DFT results

Crystal, Space group, Method, Result
calcium fluoride, #225, DFT (r2SCAN), mean Bader charge (Ca) 1.69 e; mean Bader charge (F) -0.85 e
Bi₄Ni₃, #12, DFT (r2SCAN), resistivity times mean free path along worst axis 19.3 ×10⁻¹⁶ Ω m²
AuHf₃, #223, DFT (r2SCAN), formation energy -0.29 eV per atom
CaScZnGa, F-43m, DFT (r2SCAN), interband ε2 (0.5 eV) 117; interband ε2 (0.75 eV) 39; interband ε2 (1 eV) 13; interband ε2 (1.25 eV) 9.7; interband ε2 (1.5 eV) 14; interband ε2 (2 eV) 19